A Zn atom (neighbours O at 1.90, 1.91 and 2.12 Å; H at 1.63 Å; nearest metal Ga at 3.00 Å; 1.63 Å from the defect) at an O vacancy holding two H (charge 0; as two H on metals; the missing O was bonded to 2 Ga and 1 Zn; nearest metals Ga at 1.7 Å, Ga at 1.9 Å, Zn at 2.0 Å, Zn at 3.8 Å and In at 3.9 Å) in InGaZnO4 in the amorphous phase was studied in LAK ΔSCF on r2SCAN geometries (remark: not checked against measurements; a learned potential made the glass), where its core-level Zn 2p binding-energy shift (relative to its element's mean in the defect-free film) equals 0.41 eV.
barium-doped Hf0.5Zr0.5O2 in the polar Pca2_1 phase, Ba on 6.25% of cation sites with compensating V_O on 3.12% of O sites (stress-free, one quasi-random Hf15Zr15Ba2O62 cell, uniform polarization reversal with oxygen crossing the cation planes, through Pbcm) was studied in r2SCAN+rVV10 (remark: not checked against measurements), where its switching barrier equals 125.4 meV per formula unit, its energy of the reversed state relative to the start, with the dopants left in place equals 0.0 meV per formula unit and its spontaneous polarization (half the charge switched along c) equals 60.0 μC/cm².
Within r2SCAN+rVV10, a free-standing (010) film of 7 cation layers cut from monoclinic (P21/c) ZrO2 (bare) (remark: not checked against measurements) is found to have a surface stress along the cell's 5.13 Å edge (positive if tensile) of 0.95 N/m, a surface stress perpendicular to the cell's 5.13 Å edge (positive if tensile) of 4.52 N/m and a magnitude of the shear surface stress along the cell's 5.13 Å edge of 0.48 N/m.
C on O's site next to In on Hf's site in monoclinic HfO2 (P21/c) (charge +3, at a 3-fold site of O, C1 symmetry, local vibrational mode: the 3rd highest of 3) was studied in r2SCAN meta-GGA (remark: the structure may be metastable in r2SCAN), where its share of the mode's kinetic energy (on the defect's C) equals 0.55, its share of the mode's kinetic energy (on an O 1.40 Å from the defect's C) equals 0.16, its share of the mode's kinetic energy (on an O 1.42 Å from the defect's C) equals 0.13 and its share of the mode's kinetic energy (on an O 1.45 Å from the defect's C) equals 0.05.
the reaction CH2C(O)CHC(C)O* + O* → CHC(O)CHC(C)O* + OH* on Mo(111) was studied in r2SCAN+rVV10//rev-vdW-DF2 (remark: not checked against measurements), where its reaction energy (each species adsorbed separately) equals 0.73 eV.
Within r2SCAN+SOC + Boltzmann transport with a constant mean free path, PdAl2 (No. 225) (r2SCAN structure) (remark: the same calculation in r2SCAN missed its lab check) is found to have an apparent carrier density from the size of the mean Hall coefficient at 295 K of 11.6 ×10²² cm⁻³ and a Hall mobility at 295 K per nm of mean free path of 0.680 cm²/(V s).
Within r2SCAN+rVV10, WCl6(ads) on a-SiO2, OH site density 4.1 /nm² (coverage 0.69 per nm², intact) (remark: one small patch, and a learned potential made the glass; the surface is metastable, as it has a lower form) is found to have a net Bader charge on the adsorbate of 0.03 e and a vacuum level shift on adsorption of -0.07 eV.
Within r2SCAN+rVV10//rev-vdW-DF2, the (210) surface of HfSi (No. 62) (outer planes as cut: Hf2/Si2/Si2/Hf2 at depths of 0.0/0.2/1.9/2.0 Å, axes: 6.9 × 3.8 × 5.2 Å) (remark: not checked against measurements) is found to have a work function of 3.73 eV.